{"formula": "Ti5Ge2Sb2", "sg": "Cmce, No. 64", "xc": "DFT (r2SCAN)", "worst-axis ρ0λ [×10⁻¹⁶ Ω m²]": 46.6}
{"formula": "ZrNb2Fe9", "sg": "R-3m, No. 166", "xc": "DFT (r2SCAN)", "worst-axis ρ0λ [×10⁻¹⁶ Ω m²]": 26.9, "transport spin polarization [%]": 3}
{"formula": "Zr4ON", "sg": "C2/c", "xc": "DFT (r2SCAN)", "worst-axis ρ0λ [×10⁻¹⁶ Ω m²]": 24.4}
{"formula": "Mo2Fe3Si", "sg": "P63/mmc, No. 194", "xc": "DFT (r2SCAN)", "worst-axis ρ0λ [×10⁻¹⁶ Ω m²]": 20.2, "transport spin polarization [%]": 19}
{"formula": "Ni5Ga", "sg": "C2/m", "xc": "DFT (r2SCAN)", "worst-axis ρ0λ [×10⁻¹⁶ Ω m²]": 9.17, "transport spin polarization [%]": 55}
{"formula": "La9Al3O2", "sg": "P-3m1, No. 164", "xc": "DFT (r2SCAN)", "worst-axis ρ0λ [×10⁻¹⁶ Ω m²]": 25.7}
{"formula": "Ca3ZnIn3", "sg": "C2/m, No. 12", "xc": "DFT (r2SCAN)", "worst-axis ρ0λ [×10⁻¹⁶ Ω m²]": 45.2}
{"formula": "Sc2Pt2GaGe3", "sg": "Cm, No. 8", "xc": "DFT (r2SCAN)", "worst-axis ρ0λ [×10⁻¹⁶ Ω m²]": 48.9}
{"formula": "Mg2Rh4GaGe", "sg": "P4/mmm, No. 123", "xc": "DFT (r2SCAN)", "worst-axis ρ0λ [×10⁻¹⁶ Ω m²]": 20.9}
{"formula": "Zr4Cu3As8", "sg": "P-4m2, No. 115", "xc": "DFT (r2SCAN)", "worst-axis ρ0λ [×10⁻¹⁶ Ω m²]": 114}
{"formula": "BaIr2Zn", "sg": "R3m", "xc": "DFT (r2SCAN)", "worst-axis ρ0λ [×10⁻¹⁶ Ω m²]": 112, "transport spin polarization [%]": 4}
{"formula": "SrY2Ag2", "sg": "P4/mbm, No. 127", "xc": "DFT (r2SCAN)", "worst-axis ρ0λ [×10⁻¹⁶ Ω m²]": 28.7}